Simulation summary

When orthorhombic MgZr3Au2NiAl2 (space group Amm2) is calculated with r2SCAN, the electronic DOS in a window of about ±0.2 eV centered on the Fermi energy is 0.565 states/eV per atom.